First-principles data

HfZr₄N₄ (C2/m)
functional: r2SCAN+rVV10
magnetization M: 0.0 μ_B/atom

Ga2SiTe (I-42d), interstitial O
functional: r2SCAN+rVV10
relaxation volume of one O interstitial: 14.1 Å³
change in total magnetization of the cell upon insertion of one O atom: 0.00 μB

La₃MgBi₅ (P6₃/mcm)
functional: r2SCAN
magnetization M: 0.0 μ_B/atom

Mg₁₅Al (P-6m2)
functional: r2SCAN
shear modulus: 23 GPa
Young's modulus: 59 GPa